Computed values

Formula; System; Functional; Remark; Bond length d(O-Zn) [angstrom]; Bond length between surface O and adsorbate Ga [angstrom]; H···A distance as acceptor A in O–H···A [angstrom]
hydroxylated wurtzite ZnO(0001) surface with 5.6 OH per nm² in bridge sites; "surface O atom (bonded to Zn, and to Ga of the adsorbate; accepting an H bond from O; 0.6 Å above the adsorbate-free surface's top heavy atom) beside the adsorbed product of the step O-Ga(NMe2)2* + H2O → O-Ga(NMe2)(OH)* + HNMe2 (earlier: Ga(NMe2)3 monomer binds at O-H and loses NMe2 as HNMe2), adsorption density 0.92 nm⁻²"; r2SCAN+rVV10; "the slab has an unscreened polarization field; the product may have lower forms"; 1.90; 1.78; 1.90